Computed values

alpha-quartz SiO2 [P3221], Zr on Si's site next to a vacancy of Si, charge 0, atom: O with 2 O at 1.44 to 1.48 Å and 1 Zr at 2.47 Å, part of the defect
functional: DFT-r2SCAN
QTAIM atomic charge of O in the ground state: -0.13 e
Δq_Bader(O) relative to the pristine bulk: 1.49 e